In4BiS3 (space group I4/mmm), at 3 GPa | LDA | density of states within about 0.2 eV of the Fermi level 0.359 states/eV per atom
As2 Ca3 Cr2 O5 Sc2 (space group I4/mmm) | r²SCAN | magnetic moment 0.00 μB per atom